Computed values

| Formula | System | Functional | Remark | Quadrupole coupling C_Q of ¹⁷O [MHz] |
|---|---|---|---|---|
| amorphous InGaZnO4 with a low mass density of 5.24 g cm⁻³ | O atom (bonded to 2 In and 1 Ga; 2.82 Å from the defect) at an O vacancy (charge 0; the missing O was bonded to 2 Ga and 2 Zn; nearest metals Ga at 1.5 Å, Ga at 1.6 Å, Zn at 2.5 Å, Zn at 3.3 Å and Zn at 3.6 Å) | LAK on r²SCAN geometries | such values missed their lab check; a learned potential made the glass | 4.24 |